Calculated properties

Task: estimate the r2SCAN+U result for FeIn2Ga2O6N (P63mc).
Answer: density 6.39 g/cm³ and energy above competing phases 52 meV/atom

Q: What does r2SCAN+rVV10 give for In4As2S3 (P1)?
A: The density is 4.77 g/cm³, the energy above competing phases is 62 meV/atom, the cohesive energy is 3.41 eV/atom and the states at Fermi level is 0.01 per eV per atom.

Task: estimate the r2SCAN+rVV10 result for CuRuO5 (Cmcm).
Answer: density 5.20 g/cm³, energy above competing phases 303 meV/atom and cohesive energy 4.08 eV/atom

Q: What does r2SCAN give for CaTiN2 (I41/amd)?
A: The density is 4.12 g/cm³, the cohesive energy is 5.51 eV/atom and the states at Fermi level is 0.017 per eV per atom.